Calculations on CsBi (P21/c) with HSE yield a calculated smallest direct band-gap energy Eg,dir of 0.71 eV, a bandgap calculated with spin–orbit coupling (SOC) of 0.51 eV and a calculated SOC-corrected minimum direct gap of 0.56 eV.

With r²SCAN, we obtain for Sc3OsO (Cmcm) a Fermi-level DOS including spin-orbit effects of 0.69 per eV per atom and a cohesive energy with SOC of 6.05 eV per atom.

With r²SCAN+rVV10, we obtain for C4H8N10O6 (P-1) a formation energy of -0.1 eV per atom.

With r²SCAN shifted to the HSE06 gap, we obtain for cubic BeCoGaTi (#216) an α at 589 nm (direct transitions only) of 110 per μm and a theoretical maximum power conversion efficiency of a 0.5 μm thick solar cell from direct absorption of 8.0 %.

Calculations on tetragonal Ga5IrRu4 (#123) with r²SCAN yield a d ln M/d ln V of 15.3 and a bulk modulus −V(∂P/∂V) of 229 GPa.

Calculations on trigonal NiSe2 (nickel diselenide) (#164) with r²SCAN+rVV10 yield an interband ε2 at 0.5 eV of 37, an interband ε2 at 0.75 eV of 40, an interband ε2 at 1 eV of 32, an interband ε2 at 1.25 eV of 34, an interband ε2 at 1.5 eV of 29 and an interband ε2 at 2 eV of 23.

Calculations on monoclinic BaF10Zr2 (#15) with r²SCAN shifted to the HSE06 gap yield a direct absorption onset at α = 1 μm⁻¹ of 8.55 eV, a calculated offset of the absorption onset above the band gap of 0.25 eV, a direct absorption onset at α = 10 μm⁻¹ of 9.03 eV, an α at 589 nm (direct transitions only) of 0.00 per μm and a theoretical maximum power conversion efficiency of a 0.5 μm thick solar cell from direct absorption of 0.0 %.

With r²SCAN, we obtain for monoclinic CsGdMo2O8 (#13) a calculated smallest direct band-gap energy Eg,dir of 3.99 eV.

Calculations on tetragonal B2SiW5 (#140) with r²SCAN yield a formation energy of -0.3 eV per atom.

Calculations on tetragonal La2Si3Zn5 (#99) with r²SCAN yield an average QTAIM charge of La of 1.47 e, an average QTAIM charge of Zn of -0.12 e and an average QTAIM charge of Si of -0.79 e.

With r²SCAN, we obtain for monoclinic Cl2S2Ti (#12) a r2SCAN band gap without spin-orbit coupling of 1.08 eV.

With r²SCAN, we obtain for orthorhombic PdZn3 (#59) a g(EF) of 0.24 per eV per atom.